| Compound | Method | Remark | Result |
|---|---|---|---|
| a single Pt adatom at a close-packed step of Ta(110) | transition-state theory on PBEsol | the same calculation in r2SCAN+rVV10 missed its lab check on barriers; the prefactor is assumed, and may be tenfold off | Γex per path for step descent at 25 °C 0.0033 s⁻¹; Γex per path for step descent at 100 °C 2.8 s⁻¹; Γex per path for step descent at 250 °C 5900 s⁻¹; Γex per path for step descent at 400 °C 410000 s⁻¹ |
| Fe monomer at a close-packed step on Nb(110) | transition-state theory on RPBE with PBEsol's prefactor | the same calculation in r2SCAN+rVV10 missed its lab check on barriers; the adatom is metastable, as it's lower once it enters or rearranges the surface; the slab's magnetism may be an artefact; the prefactor is assumed, and may be tenfold off | Γex per path for step descent at 25 °C 2.1e+06 s⁻¹; Γex per path for step descent at 100 °C 3.3e+07 s⁻¹; Γex per path for step descent at 250 °C 7.7e+08 s⁻¹; Γex per path for step descent at 400 °C 4.4e+09 s⁻¹ |
| single iron adatom at the B-type step edge, with its triangular microfacet, on silver (111) | transition-state theory on PBEsol with r2SCAN+rVV10's prefactor | the same calculation in r2SCAN+rVV10 missed its lab check on barriers; the prefactor is assumed, and may be tenfold off | Γex per path for step descent at 25 °C 8.6e+10 s⁻¹ |
| a single Ru adatom at an A step (with a square microfacet) of Hf(0001) | transition-state theory on PBEsol | the same calculation in r2SCAN+rVV10 missed its lab check on barriers; the prefactor is assumed, and may be tenfold off | Γex per path for step descent at 25 °C 280000 s⁻¹; Γex per path for step descent at 100 °C 7.3e+06 s⁻¹; Γex per path for step descent at 250 °C 3e+08 s⁻¹; Γex per path for step descent at 400 °C 2.4e+09 s⁻¹ |